Within ωB97M-V/SMD//B3LYP-D4 with 12 explicit outer waters and a learned potential's vibrations, the aqueous conversion of [Cu(C2H5O7P2)(H2O)4]⁻ (square pyramidal, doublet, ligand bound by 1 phosphoryl O, protonated at alcohol O and phosphoryl O) to [Cu(C2H5O7P2)(H2O)3]⁻ (square pyramidal, doublet, ligand bound by 2 phosphoryl O, protonated at alcohol O and phosphoryl O) (balanced by liquid water; ligand, in any protonation state: 1-hydroxyethane-1,1-diphosphonate) (remark: not checked against measurements; unsure by about 10 kJ/mol) is found to have a standard Gibbs energy change at 25 °C of 2.0 kJ/mol. Within LC-ωPBE-D3(BJ)/SMD//B3LYP-D4 with no outer waters, the aqueous conversion of [CoF(H2O)5]²⁺ (octahedral, singlet) to [CoF(H2O)5]²⁺ (octahedral, quintet) (remark: not checked against measurements) is found to have a standard Gibbs energy change at 25 °C of 13.5 kJ/mol. the aqueous conversion of [In(C6H5O7)(H2O)3] (octahedral, singlet, ligand bound by 1 alcohol O and 2 carboxyl O, protonated at carboxyl O) to [In(C6H6O7)(OH)(H2O)2] (octahedral, singlet, ligand bound by 1 alcohol OH and 2 carboxyl O, protonated at carboxyl O and coordinated alcohol O) (balanced by liquid water; ligand, in any protonation state: citrate) was studied in r²SCAN-D4/SMD//B3LYP-D4 with no outer waters (remark: not checked against measurements), where its standard Gibbs energy change at 25 °C equals 20.5 kJ/mol. Within PBE0-D3(BJ)/SMD//B3LYP-D4 with no outer waters, the aqueous conversion of [Co(OH)2(H2O)4] (octahedral, quartet) to [Co(OH)2(H2O)3] (trigonal bipyramidal, quartet) (reaction balanced with liquid water) (remark: not checked against measurements) is found to have a standard Gibbs energy change at 25 °C of -16.9 kJ/mol. Within PBE0-D3(BJ)/SMD//B3LYP-D4 with no outer waters, the aqueous conversion of [In(C6H5N3)(H2O)5]³⁺ (octahedral, singlet, ligand bound by 1 ring N, protonated at ring N) to [In(C6H5N3)(H2O)6]³⁺ (pentagonal bipyramidal, singlet, ligand bound by 1 ring N, protonated at ring N) (balanced by liquid water; ligand, in any protonation state: benzotriazole) (remark: not checked against measurements) is found to have a standard Gibbs energy change at 25 °C of 21.9 kJ/mol. Within ωB97M-V/SMD//B3LYP-D4 with 12 explicit outer waters and a learned potential's vibrations, the aqueous conversion of [SiO2F(OH)]²⁻ (tetrahedral, singlet) to [SiF(OH)5]²⁻ (octahedral, singlet) (reaction balanced with liquid water) (remark: not checked against measurements; unsure by about 10 kJ/mol) is found to have a standard Gibbs energy change at 25 °C of 40.0 kJ/mol. Within ωB97M-V/SMD//B3LYP-D4 with no outer waters, the aqueous conversion of [Cu(C2H8N2)(H2O)]⁺ (distorted trigonal planar, singlet, ligand bound by 2 amine N) to [Cu(C2H8N2)(H2O)2]⁺ (tetrahedral, singlet, ligand bound by 2 amine N) (balanced by liquid water; ligand, in any protonation state: ethylenediamine) (remark: not checked against measurements) is found to have a standard Gibbs energy change at 25 °C of 9.8 kJ/mol. [TiCl3(OH)(H2O)2](aq) (distorted Oh, singlet) → [TiCl3(OH)(H2O)](aq) (TBP, singlet) (reaction balanced with liquid water) was studied in r²SCAN-D4/SMD//B3LYP-D4 with no outer waters (remark: not checked against measurements), where its standard Gibbs energy change at 25 °C equals 20.8 kJ/mol. the aqueous conversion of [Si(C6H6O7)(OH)3]⁻ (trigonal bipyramidal, singlet, ligand bound by 1 alcohol O and 1 carboxyl O, protonated at carboxyl O ×2) to [Si(C6H5O7)(OH)2]⁻ (square pyramidal, singlet, ligand bound by 1 alcohol O and 2 carboxyl O, protonated at carboxyl O) (balanced by liquid water; ligand, in any protonation state: citrate) was studied in PBE0-D3(BJ)/SMD//B3LYP-D4 with no outer waters (remark: not checked against measurements), where its standard Gibbs energy change at 25 °C equals 6.3 kJ/mol. Within ωB97M-V/SMD//B3LYP-D4 with no outer waters, the aqueous conversion of [Hf(C3H2O4)(OH)3(H2O)]⁻ (distorted octahedral, singlet, ligand bound by 2 carboxyl O) to [Hf(C3H2O4)(OH)3(H2O)2]⁻ (octahedral, singlet, ligand bound by 1 carboxyl O) (balanced by liquid water; ligand, in any protonation state: malonate) (remark: not checked against measurements) is found to have a standard Gibbs energy change at 25 °C of 21.3 kJ/mol. Within LC-ωPBE-D3(BJ)/SMD//B3LYP-D4 with no outer waters, the aqueous conversion of [YF3(H2O)4] (capped octahedral, singlet) to [YF3(H2O)5] (dodecahedral, singlet) (reaction balanced with liquid water) (remark: not checked against measurements) is found to have a standard Gibbs energy change at 25 °C of 15.6 kJ/mol. the aqueous conversion of [Co(C2H3N4)(H2O)5]⁺ (octahedral, quartet, ligand bound by 1 ring N) to [Co(C2H4N4)(OH)(H2O)4]⁺ (octahedral, quartet, ligand bound by 1 ring N, protonated at ring N) (balanced by liquid water; ligand, in any protonation state: 3-amino-1,2,4-triazole) was studied in ωB97M-V/SMD//B3LYP-D4 with no outer waters (remark: not checked against measurements), where its standard Gibbs energy change at 25 °C equals 8.5 kJ/mol. the aqueous conversion of [Ba(C2H4NO2)(H2O)8]⁺ (distorted tricapped trigonal prismatic, singlet, ligand bound by 1 carboxyl O) to [Ba(C2H4NO2)(H2O)9]⁺ (bicapped square antiprismatic, singlet, ligand bound by 1 carboxyl O) (balanced by liquid water; ligand, in any protonation state: glycinate) was studied in r²SCAN-D4/SMD//B3LYP-D4 with no outer waters (remark: not checked against measurements), where its standard Gibbs energy change at 25 °C equals 26.7 kJ/mol. Within ωB97M-V/SMD//B3LYP-D4 with no outer waters, the aqueous conversion of [Bi(H2O2)(OH)(H2O)4]²⁺ (distorted pentagonal pyramidal, singlet, ligand bound by 1 OH, protonated at O and coordinated O) to [Bi(HO2)(H2O)5]²⁺ (pentagonal pyramidal, singlet, ligand bound by 1 O, protonated at O) (balanced by liquid water; ligand, in any protonation state: peroxide) (remark: not checked against measurements) is found to have a standard Gibbs energy change at 25 °C of 1.2 kJ/mol. the aqueous conversion of [Pb(NH2OH)(OH)(H2O)4]⁺ (distorted pentagonal pyramidal, singlet, ligand bound by 1 amine N, protonated at O on N) to [Pb(NH2OH)(OH)(H2O)]⁺ (trigonal pyramidal, singlet, ligand bound by 1 amine N, protonated at O on N) (balanced by liquid water; ligand, in any protonation state: hydroxylamine) was studied in ωB97M-V/SMD//B3LYP-D4 with no outer waters (remark: not checked against measurements), where its standard Gibbs energy change at 25 °C equals -25.3 kJ/mol. the aqueous conversion of [CrF(OH)3(H2O)2]⁻ (octahedral, quartet) to [CrF(OH)3(H2O)]⁻ (square pyramidal, quartet) (balanced by liquid water) was studied in PBE0-D3(BJ)/SMD//B3LYP-D4 with no outer waters (remark: not checked against measurements), where its standard Gibbs energy change at 25 °C equals 12.6 kJ/mol.